Computed values

a-InGaZnO4 (cooling rate 3 K/ps), O atom (bonded to 1 In, 2 Ga and 1 Zn at 1.88 to 2.41 Å), no defects, quench #8
functional: HSE06 on r2SCAN geometries
remark: such values missed their lab check; a learned potential made the glass
quadrupole coupling C_Q of ¹⁷O: 4.33 MHz